GaAlGe2Se2 (space group R3m, rhombohedral), (0001) surface plane, against: TiO2 by band alignment (HSE06, as a correction to r2SCAN+rVV10) (remark: from the mean of two unlike faces) => CBO with respect to rutile TiO2 (HSE06, lowest-energy surface) 1.18 eV, HSE06 hole injection barrier from rutile TiO2 -3.28 eV, limiting carrier injection barrier from rutile TiO2 (HSE06) -3.28 eV